Simulation summary

aqueous oxidation of the Si-Sb bond of Si(OH)3-SbH2 (a cluster model of antimony-doped silicon) by peracetic acid, 3 further explicit waters, etchant at 1 mol/L, a third alternative to the lowest path found, multistep oxidation
functional: ωB97M-V/C-PCM//B3LYP-D4
remark: this method missed its lab check; rough, as a constrained structure stands in for a saddle
Gibbs energy of activation at 25 °C taken as the largest increase from the reactants or any preceding minimum: 92.6 kJ mol⁻¹

Si-O bond scission in Si(CH$_3$)(OH)$_2$-OSi(OH)$_3$ (low-k OSG cluster model) by aqueous HF in the presence of HCl, 1 M pre-complexed etchant, +3 explicit H2O, associative route, alternative to the lowest route found
functional: ωB97M-V/C-PCM//B3LYP-D4
remark: this method missed its lab check
Gibbs energy of activation at 25 °C taken as the largest increase from the reactants or any preceding minimum: 55.2 kJ mol⁻¹

the aqueous cleavage of the Zr-O bond of Zr(OSiH3)2(OH)-OSiH3 (a cluster model of a silicate of Zr) by HF2⁻, 3 further explicit waters, etchant at 1 mol/L, a path on which the metal first binds the new group
functional: r2SCAN-D4/SMD//B3LYP-D4
remark: this method missed its lab check; another path, with a much lower barrier, may be taken instead; the metal has fewer neighbors than in many solids, so may react far more easily than its film; the metal may hold too few waters; ωB97M-V's barriers on metals are below measured ones; forms with a further bridge, which can be much lower, were left out
Gibbs energy of activation at 25 °C taken as the largest increase from the reactants or any preceding minimum: 56.2 kJ mol⁻¹
log10 of the reaction rate per bond in 1/s from the Eyring equation at 25 °C with 1 M etchant: 2.9

the aqueous cleavage of the Si-O bond of Si(OH)2-O in the ring Si(OH)2O(SiH2O)3 (a cluster model of SiO2) by two HF, 3 further explicit waters, etchant at 1 mol/L, its parts already together, associative path
functional: ωB97M-V/SMD//B3LYP-D4
remark: this method missed its lab check
Gibbs energy of activation at 25 °C taken as the largest increase from the reactants or any preceding minimum: 53.6 kJ mol⁻¹
per-bond log10 TST rate (rate in s⁻¹) for 1 M preassociated etchant at T = 25 °C: 3.4

the aqueous cleavage of the Hf-N bond of HfF3-NH2 (a cluster model of the oxidised surface of a nitride of Hf) by F⁻, 3 further explicit waters, etchant at 1 mol/L, a path on which the metal first binds the new group
functional: PBE0-D3(BJ)/SMD//B3LYP-D4
remark: this method missed its lab check; the metal has fewer neighbors than in many solids, so may react far more easily than its film; the metal may hold too few waters; ωB97M-V's barriers on metals are below measured ones
Gibbs energy of activation at 25 °C taken as the largest increase from the reactants or any preceding minimum: 56.0 kJ mol⁻¹
log10 of the reaction rate per bond in 1/s from the Eyring equation at 25 °C with 1 M etchant: 3.0

acetic acid-induced Ga–O scission in Ga(OH)$_2$(H$_2$O)-OGa(OH)$_2$(H$_2$O) (a cluster mimicking Ga$_2$O$_3$) in aqueous medium, with 3 extra explicit water molecules and 1 M etchant, route where the new group first attaches to the metal
functional: r2SCAN-D4/SMD//B3LYP-D4
remark: this method missed its lab check; the metal has fewer neighbors than in many solids, so may react far more easily than its film; the metal may hold too few waters; ωB97M-V's barriers on metals are below measured ones; forms with a further bridge, which can be much lower, were left out
Gibbs energy of activation at 25 °C taken as the largest increase from the reactants or any preceding minimum: 48.1 kJ mol⁻¹
log10 of the reaction rate per bond in 1/s from the Eyring equation at 25 °C with 1 M etchant: 4.4

breaking of the Si-O bond in a cluster model of SiO$_2$, SiF$_3$-OSiH$_3$, on reaction with HF$_2$⁻ in the aqueous phase, with 1 more explicit water and 1 M etchant, adduct-forming associative path
functional: LC-ωPBE-D3(BJ)/SMD//B3LYP-D4
remark: this method missed its lab check; with so few waters the barrier may be far off
Gibbs energy of activation at 25 °C taken as the largest increase from the reactants or any preceding minimum: 32.3 kJ mol⁻¹
log10 of the reaction rate per bond in 1/s from the Eyring equation at 25 °C with 1 M etchant: 7.1

the aqueous cleavage of the Si-Si bond of Si(SiH3)(OH)2-SiH3 (a cluster model of silicon) by HF, no further explicit waters, etchant at 1 mol/L, direct path with no adduct
functional: ωB97M-V/SMD//B3LYP-D4
remark: this method missed its lab check
Gibbs energy of activation at 25 °C taken as the largest increase from the reactants or any preceding minimum: 152.6 kJ mol⁻¹
log10 of the reaction rate per bond in 1/s from the Eyring equation at 25 °C with 1 M etchant: -13.9
log10 of the bimolecular Eyring rate constant per bond (L mol⁻¹ s⁻¹, 25 °C, dilute limit): -13.9

hydrated F⁻ cleaving the Si-Si bond of SiF$_3$-SiF$_3$, a cluster model of silicon, explicit solvation by 3 further H2O, 1 mol dm⁻³ etchant, by an associative mechanism
functional: r2SCAN-D4/SMD//B3LYP-D4
remark: this method missed its lab check
Gibbs energy of activation at 25 °C taken as the largest increase from the reactants or any preceding minimum: 53.8 kJ mol⁻¹
log10 of the reaction rate per bond in 1/s from the Eyring equation at 25 °C with 1 M etchant: 3.4

rupture of the Si–N linkage of Si(NH$_2$)(OH)$_2$-NHSiH$_3$, a molecular model of silicon nitride, by HF together with HCl in aqueous medium, 3 additional explicit water molecules, 1 M preassociated etchant, associative pathway
functional: LC-ωPBE-D3(BJ)/SMD//B3LYP-D4
remark: this method missed its lab check; probably overstates the barrier, as another protonated group would leave first; rough, as its top isn't a saddle; ωB97M-V's Si-N barriers are far below those from measured etch rates
Gibbs energy of activation at 25 °C taken as the largest increase from the reactants or any preceding minimum: 26.6 kJ mol⁻¹
per-bond log10 TST rate (rate in s⁻¹) for 1 M preassociated etchant at T = 25 °C: 8.1

breaking of the Si-Ge bond in a cluster model of SiGe, Si(GeH$_3$)(OH)$_2$-GeH$_3$, on reaction with HF$_2$⁻ in the aqueous phase, with 1 more explicit water and 1 M etchant, adduct-forming associative path
functional: r2SCAN-D4/SMD//B3LYP-D4
remark: this method missed its lab check; with so few waters the barrier may be far off; ωB97M-V's barriers for Ge and SiGe are far above those from measured etch rates
Gibbs energy of activation at 25 °C taken as the largest increase from the reactants or any preceding minimum: 44.2 kJ mol⁻¹
log10 of the reaction rate per bond in 1/s from the Eyring equation at 25 °C with 1 M etchant: 5.1

wet-etch step in which aqueous NH$_2$OH, reacting through its O, breaks the Si-O bond of SiF$_3$-OSiH$_3$ (cluster model for SiO$_2$), 1 M etchant, 3 more waters treated explicitly, associative channel, distinct from the lowest-lying path found
functional: ωB97M-V/SMD//B3LYP-D4
remark: this method missed its lab check
Gibbs energy of activation at 25 °C taken as the largest increase from the reactants or any preceding minimum: 49.0 kJ mol⁻¹

the aqueous cleavage of the Sc-O bond of Sc(OH)F(H2O)-OSc(OH)2(H2O) (a cluster model of Sc2O3) by acid hydrolysis with H3O⁺, 3 further explicit waters, etchant at 1 mol/L, hydrolysis
functional: r2SCAN-D4/SMD//B3LYP-D4
remark: this method missed its lab check; the metal has fewer neighbors than in many solids, so may react far more easily than its film; the metal may hold too few waters; ωB97M-V's barriers on metals are below measured ones; forms with a further bridge, which can be much lower, were left out
Gibbs energy of activation at 25 °C taken as the largest increase from the reactants or any preceding minimum: 40.1 kJ mol⁻¹
log10 of the reaction rate per bond in 1/s from the Eyring equation at 25 °C with 1 M etchant: 5.8

HF/H$_3$PO$_4$ attack on the Si–O bond of Si(NH$_2$)(OH)$_2$–OSiH$_3$ (SiON cluster model) in water, 1 M pre-complexed etchant, +3 explicit H2O, associative route, alternative to the lowest route found
functional: r2SCAN-D4/SMD//B3LYP-D4
remark: this method missed its lab check
Gibbs energy of activation at 25 °C taken as the largest increase from the reactants or any preceding minimum: 58.6 kJ mol⁻¹

the aqueous cleavage of the Si-N bond of Si(NH2)2(OH)-NH2 (a cluster model of silicon nitride) by HF with HCl, 3 further explicit waters, etchant at 1 mol/L, its parts already together, associative path
functional: DLPNO-CCSD(T)/CBS//B3LYP-D4 plus ωB97M-V/SMD solvation
remark: this method missed its lab check; ωB97M-V's Si-N barriers are far below those from measured etch rates
Gibbs energy of activation at 25 °C taken as the largest increase from the reactants or any preceding minimum: 39.0 kJ mol⁻¹
per-bond log10 TST rate (rate in s⁻¹) for 1 M preassociated etchant at T = 25 °C: 6.0

aqueous cleavage of the Si-Br bond of Si(SiH3)3-Br (a cluster model of silicon after a halogen's etch) by HO2⁻ (keeping its O-O bond), explicit solvation by 3 further H2O, 1 mol dm⁻³ etchant, by an associative mechanism
functional: PBE0-D3(BJ)/SMD//B3LYP-D4
remark: this method missed its lab check; rough, as its top isn't a saddle
Gibbs energy of activation at 25 °C taken as the largest increase from the reactants or any preceding minimum: 25.3 kJ mol⁻¹
log10 of the reaction rate per bond in 1/s from the Eyring equation at 25 °C with 1 M etchant: 8.4

F⁻-induced Ge–Si bond scission in the SiGe model cluster GeH$_2$(SiH$_3$)-SiH$_3$ in water, adduct-free direct alternative to the lowest reaction path identified, at 1 M etchant with 4 more explicit waters
functional: LC-ωPBE-D3(BJ)/SMD//B3LYP-D4
remark: this method missed its lab check; rough, as a constrained structure stands in for a saddle; ωB97M-V's barriers for Ge and SiGe are far above those from measured etch rates
Gibbs energy of activation at 25 °C taken as the largest increase from the reactants or any preceding minimum: 189.8 kJ mol⁻¹

the aqueous cleavage of the Si-N bond of Si(OH)3-NHSiH3 (a cluster model of silicon nitride) by H3PO4, 2 further explicit waters, etchant at 1 mol/L, associative path
functional: LC-ωPBE-D3(BJ)/SMD//B3LYP-D4
remark: this method missed its lab check; ωB97M-V's Si-N barriers are far below those from measured etch rates
Gibbs energy of activation at 25 °C taken as the largest increase from the reactants or any preceding minimum: 37.0 kJ mol⁻¹
log10 of the reaction rate per bond in 1/s from the Eyring equation at 25 °C with 1 M etchant: 6.3

the aqueous oxidation of the Si-Ge bond of Si(GeH3)(OH)2-GeH3 (a cluster model of SiGe) by H2O2, 6 further explicit waters, etchant at 1 mol/L, multistep oxidation
functional: ωB97M-V/SMD//B3LYP-D4
remark: this method missed its lab check; ωB97M-V's barriers for Ge and SiGe are far above those from measured etch rates
Gibbs energy of activation at 25 °C taken as the largest increase from the reactants or any preceding minimum: 81.6 kJ mol⁻¹
log10 of the reaction rate per bond in 1/s from the Eyring equation at 25 °C with 1 M etchant: -1.5
log10 of the bimolecular Eyring rate constant per bond (L mol⁻¹ s⁻¹, 25 °C, dilute limit): -1.5

the aqueous oxidation of the Si-Si bond of Si(OH)3-SiH2SiH3 (a cluster model of silicon) by peracetic acid, 3 further explicit waters, etchant at 1 mol/L, multistep oxidation
functional: ωB97M-V/C-PCM//B3LYP-D4
remark: this method missed its lab check
Gibbs energy of activation at 25 °C taken as the largest increase from the reactants or any preceding minimum: 78.4 kJ mol⁻¹
log10 of the reaction rate per bond in 1/s from the Eyring equation at 25 °C with 1 M etchant: -0.9

the aqueous oxidation of the Si-H bond of Si(OH)-H on an edge of a ten-atom cage cut from silicon and capped with H, as on a (100) face (a cluster model of silicon) by H2O2 with HCl, 3 further explicit waters, etchant at 1 mol/L, its parts already together, multistep oxidation
functional: LC-ωPBE-D3(BJ)/SMD//B3LYP-D4
remark: this method missed its lab check
Gibbs energy of activation at 25 °C taken as the largest increase from the reactants or any preceding minimum: 123.2 kJ mol⁻¹
per-bond log10 TST rate (rate in s⁻¹) for 1 M preassociated etchant at T = 25 °C: -8.8

cleavage of the Si–O bond by H$_3$PO$_4$ in water for the SiF$_3$-OSi(OH)$_3$ cluster model of SiO$_2$, 1 M etchant, no further explicit water, associative path
functional: LC-ωPBE-D3(BJ)/SMD//B3LYP-D4
remark: this method missed its lab check
Gibbs energy of activation at 25 °C taken as the largest increase from the reactants or any preceding minimum: 57.4 kJ mol⁻¹
log10 of the reaction rate per bond in 1/s from the Eyring equation at 25 °C with 1 M etchant: 2.7

H$_2$PO$_4$⁻-induced splitting of the Si–N bond of the water-solvated silicon nitride cluster Si(NH$_2$)$_2$(OH)-N(SiH$_3$)$_2$, explicit solvation by 3 further H2O, 1 mol dm⁻³ etchant, by an associative mechanism
functional: r2SCAN-D4/SMD//B3LYP-D4
remark: this method missed its lab check; ωB97M-V's Si-N barriers are far below those from measured etch rates
Gibbs energy of activation at 25 °C taken as the largest increase from the reactants or any preceding minimum: 33.5 kJ mol⁻¹
log10 of the reaction rate per bond in 1/s from the Eyring equation at 25 °C with 1 M etchant: 6.9

the aqueous cleavage of the Ga-O bond of Ga(OH)2(H2O)-OSi(OH)3 (a cluster model of a silicate of Ga) by HF with H3O⁺, 3 further explicit waters, etchant at 1 mol/L, its parts already together, a path on which the metal first binds the new group
functional: LC-ωPBE-D3(BJ)/SMD//B3LYP-D4
remark: this method missed its lab check; the metal has fewer neighbors than in many solids, so may react far more easily than its film; the metal may hold too few waters; ωB97M-V's barriers on metals are below measured ones; forms with a further bridge, which can be much lower, were left out
Gibbs energy of activation at 25 °C taken as the largest increase from the reactants or any preceding minimum: 45.2 kJ mol⁻¹
per-bond log10 TST rate (rate in s⁻¹) for 1 M preassociated etchant at T = 25 °C: 4.9